At the PET-OMat-S+D3(BJ) (machine-learned potential) level, SrAgSbSe3 in P21/m shows a bulk modulus B of 42 GPa. According to DFT-r2SCAN, a Zn<sub>Ca</sub> center in Ca<sub>2</sub>Ta<sub>2</sub>O<sub>7</sub> in Fd-3m (site fraction 1/8) has a substitutional energy of 4.0 eV. According to r2SCAN+D3(BJ), Mg<sub>2</sub>YPd<sub>4</sub>Al in R-3m (remark: doubtful: it includes the strain energy of another functional's geometry) has a ΔE<sub>f</sub> of -0.8 eV per atom. At the SevenNet-0 (machine-learned potential) level, a N<sub>O</sub> center (6-fold site) in Cs<sub>2</sub>CaCd<sub>2</sub>O<sub>4</sub> in C2/m (site fraction 1/12) shows a substitutional energy of 4.8 eV. At the SOGGA level, HfTa<sub>5</sub>C<sub>6</sub> in P4/mmm shows an electronic density of states near the Fermi level (within about 0.4 eV) of 0.291 states/eV per atom. According to DFT-HSE06, the (100) surface of LaRhPdGa<sub>2</sub> in P4/nmm (film thickness 8.7 Å) has an electronic density of states near the Fermi level (within about 0.2 eV) of 0.588 states/eV per atom. At the PET-OMAD-S (machine-learned potential) level, a neutral Ge vacancy in Ca3RhGa3Ge2 in P-62m (27-atom cell, from the pure elements) shows an energy of formation of 1.1 eV. According to PBEsol+D3(BJ), a Be<sub>Ga</sub> center (site 7 of 7) in Ga<sub>7</sub>P<sub>2</sub>As<sub>3</sub>Sb<sub>2</sub> in P1 (site fraction 1/14) (remark: doubtful: it includes the strain energy of another functional's geometry) has a substitutional energy of 0.4 eV. According to rev-vdW-DF2, a V<sub>Ge</sub><sup>0</sup> center (site 1 of 7) in Ge<sub>7</sub>S<sub>2</sub>Te<sub>5</sub> in Cm (cell size N<sub>atoms</sub> = 56) has a calculated largest eigenvalue gap in the neighborhood of the Fermi level of 0.430 eV and a calculated occupied-unoccupied gap of 0.000 eV. According to DFT-HSE06, Ti<sub>3</sub>C<sub>2</sub>O in C2/m has an electronic density of states near the Fermi level (within about 0.4 eV) of 0.253 states/eV per atom. At the DFT-r2SCAN level, Cd<sub>4</sub>ZnSeTe<sub>4</sub> in Cm shows an atomic volume of 32 Å³/atom. According to PET-OMat-S (machine-learned potential), a S<sub>P</sub> center in In<sub>2</sub>GaPAs<sub>2</sub> in P1 (site fraction 1/6) has a substitutional energy of -0.4 eV. According to DFT-r2SCAN, O substituting for C (next to 3 Al and 3 Ti) in Al4Ti3C6 in R-3m (16.7% O) (remark: doubtful: the average over energy may be far from the value at the Fermi level itself, and can even change the other way) has an electronic density of states near the Fermi level (within about 0.4 eV) of 0.270 states/eV per atom. At the DFT-PBEsol level, YRhSb in F-43m shows an electronic density of states near the Fermi level (within about 0.2 eV) of 1.034 states/eV per atom, a ⟨v<sub>F</sub>⟩ of 3.295 10⁵ m/s, a VRH shear modulus G of 44.16 GPa, a Young's modulus (Voigt–Reuss–Hill average) of 116.8 GPa, an elastic stiffness c11 of 188.1 GPa and an elastic stiffness c12 of 70.98 GPa. According to DFT-HSE06, Na2Te2AsPO10 in P1 has a ΔE<sub>f</sub> of -1.6 eV per atom. According to DFT-HSE06, a Te<sub>Sb</sub> center in BaZn<sub>2</sub>Sb<sub>2</sub> in I4/mmm (site fraction 1/10) has an electronic density of states near the Fermi level (within about 0.4 eV) of 0.136 states/eV per atom.